| Compound | System | Theory | Remark | Result |
|---|---|---|---|---|
| formation of 2 NH₂* from N₂H₄* on Rh(211) with acac preadsorbed at an areal density of 1.7 nm⁻² | 1.78 nm² cell, acac: acetylacetonate | optB88-vdW//rev-vdW-DF2 | the same calculation in rev-vdW-DF2 missed its lab check on clean surfaces' barriers | reaction barrier measured from the adsorbed reactant 0.41 eV; reverse Ea relative to isolated adsorbed products 2.36 eV |
| elementary step cyclo[C(CH₃)CH₂CH₂CH₂CH₂]* → cyclo[C(CH₃)CH₂CH₂CH₂CH]* + H* on the Ir(100) surface | - | RPBE//rev-vdW-DF2 | - | reaction barrier measured from the adsorbed reactant 0.30 eV |
| Co(CH₂CHCH)(CO)₃* → Co(CO)₃* + CH₂CHCH* on Co/Si-terminated CoSi₂(110) | - | optB88-vdW//rev-vdW-DF2 | the same calculation in rev-vdW-DF2 missed its lab check; further bonds break past the saddle | reaction barrier measured from the adsorbed reactant 0.17 eV |
| Al(C₂H₅)₃Br* → Al(C₂H₅)₃* + Br* over the clean Al-terminated D023-ZrAl₃(110) surface | - | RPBE//rev-vdW-DF2 | - | reaction barrier measured from the adsorbed reactant 0.40 eV |
| CH₃OH(a) → CH₃(a) + OH(a) on chlorine-precovered ruthenium (0001) at 5.9 Cl nm⁻² | surface cell area 1.02 nm² | RPBE//rev-vdW-DF2 | - | reaction barrier measured from the adsorbed reactant 2.21 eV; reverse Ea relative to isolated adsorbed products 2.07 eV; transition-state energy relative to the gas-phase reactant 2.05 eV; transition-state destabilization relative to the clean surface, both energies referenced to the gas (positive = less stable) 0.35 eV |
| elementary step NH₃* → NH₂* + H* on C₆H₆-covered Mo(321) with 1.2 preadsorbed C₆H₆ per nm² | surface cell area 1.67 nm² | optB88-vdW//rev-vdW-DF2 | the same calculation in rev-vdW-DF2 missed its lab check on clean surfaces' barriers | reaction barrier measured from the adsorbed reactant 0.65 eV; reverse Ea relative to isolated adsorbed products 2.07 eV |
| splitting of AlH(CH₃)₂* into AlH(CH₃)* and CH₃* on the aluminum-terminated (100) face of RuAl already carrying 22.3 adsorbed ruthenium atoms per square nanometer | surface cell area 1.07 nm² | r2SCAN+rVV10//rev-vdW-DF2 | the same calculation in rev-vdW-DF2 missed its lab check on clean surfaces' barriers; a bond is so stretched that an adsorbate may be little more than its pieces; the program warned about an electronic state; an adsorbed state may be short-lived; it may split as it lands; the layer has a lower arrangement that the search missed; the layer is metastable; further bonds break past the saddle | reaction barrier measured from the adsorbed reactant 0.15 eV |
| decomposition of CCCHCCC* to CCHCC* + C2* on the (110) face of IrAl terminated by both aluminum and iridium and carrying 15.6 Al adatoms per square nanometer | surface cell area 1.02 nm² | RPBE//rev-vdW-DF2 | the surface itself rearranges; an adsorbed state may be short-lived; the barrier may be too high, as the path starts above the reactants' lowest state | reaction barrier measured from the adsorbed reactant 2.00 eV; reverse Ea relative to isolated adsorbed products 1.58 eV |